First-principles data

| Compound | Theory | Remark | Decadic logarithm of the forward rate coefficient in s⁻¹ at 200 °C | Decadic logarithm of the forward rate coefficient in s⁻¹ at 300 °C | Decadic logarithm of the forward rate coefficient in s⁻¹ at 400 °C | Common logarithm of the rate constant of the back reaction in s⁻¹ per site, at 300 °C and unit coverages |
|---|---|---|---|---|---|---|
| dissociation step *CCCCC → *CCC + *C2 on the (321) facet of Mo | harmonic transition-state theory on RPBE//rev-vdW-DF2 | - | 7.4 | 8.5 | 9.2 | 2.7 |
| reaction Ti(Cp)* → Ti* + (Cp)* on Si-terminated C49-TiSi2(021) (axes a < c < b) | harmonic transition-state theory on RPBE//rev-vdW-DF2 | no saddle, and the path may rise further | -10.0 | -5.9 | -3.1 | 13.1 |